{"compound": "ZrAsSe", "space_group": "Immm", "method": "DFT-r2SCAN", "resistivity times mean free path along worst axis [×10⁻¹⁶ Ω m²]": 335}
{"compound": "Y2AuAl3", "space_group": "Cm", "method": "DFT-r2SCAN", "resistivity times mean free path along worst axis [×10⁻¹⁶ Ω m²]": 27.6, "spin polarisation of current [%]": 25}
{"compound": "rhombohedral V2Cr2Al", "space_group": "R-3m, rhombohedral", "method": "DFT-r2SCAN", "resistivity times mean free path along worst axis [×10⁻¹⁶ Ω m²]": 25.0}
{"compound": "hexagonal BaMo3As3", "space_group": "P6_3/m, hexagonal", "method": "DFT-r2SCAN", "resistivity times mean free path along worst axis [×10⁻¹⁶ Ω m²]": 58.4}
{"compound": "orthorhombic Sc2NbRh5", "space_group": "Pbam, orthorhombic", "method": "DFT-r2SCAN", "resistivity times mean free path along worst axis [×10⁻¹⁶ Ω m²]": 23.0}
{"compound": "monoclinic Cu5Sn2Te7", "space_group": "C2, monoclinic", "method": "r2SCAN+rVV10", "resistivity times mean free path along worst axis [×10⁻¹⁶ Ω m²]": 53.9}
{"compound": "trigonal CuMnAsO6", "space_group": "P-31c, trigonal", "method": "r2SCAN+U", "resistivity times mean free path along worst axis [×10⁻¹⁶ Ω m²]": 161, "spin polarisation of current [%]": 100}
{"compound": "orthorhombic Sr2Pt5Zn5", "space_group": "Pmmm, orthorhombic", "method": "DFT-r2SCAN", "resistivity times mean free path along worst axis [×10⁻¹⁶ Ω m²]": 27.1}
{"compound": "MgAu3Al", "space_group": "Pmmm", "method": "DFT-r2SCAN", "resistivity times mean free path along worst axis [×10⁻¹⁶ Ω m²]": 12.4}
{"compound": "Ca2MgPt2Sn3", "space_group": "Cm", "method": "DFT-r2SCAN", "resistivity times mean free path along worst axis [×10⁻¹⁶ Ω m²]": 30.7}
{"compound": "tetragonal ThIrIn5", "space_group": "P4/mmm, tetragonal", "method": "DFT-r2SCAN", "resistivity times mean free path along worst axis [×10⁻¹⁶ Ω m²]": 23.3}
{"compound": "tetragonal Mg6Rh2Pt", "space_group": "P4_2/mnm, tetragonal", "method": "DFT-r2SCAN", "resistivity times mean free path along worst axis [×10⁻¹⁶ Ω m²]": 15.7}